Calculated properties

With r²SCAN, we obtain for FePd4Pt4 [C2/m] a D(E) averaged from about 0.4 eV below to about 0.4 eV above E<sub>F</sub> of 1.006 states/eV per atom, a spin polarisation in the vicinity of the Fermi level of -15.05 % and a maximum spin magnetic moment on a single atom of 3.486 Bohr magnetons. Calculations on an iron-for-platinum substitution (Fe<sub>Pt</sub>) in tetragonal PtIn<sub>6</sub> [P4/mmm] (1 in 4) with r²SCAN yield a D(E) averaged from about 0.4 eV below to about 0.4 eV above E<sub>F</sub> of 0.461 states/eV per atom, a spin polarisation in the vicinity of the Fermi level of -3.51 %, a net μ<sub>spin</sub> per cell of 2.572 Bohr magnetons and a maximum spin magnetic moment on a single atom of 2.743 Bohr magnetons.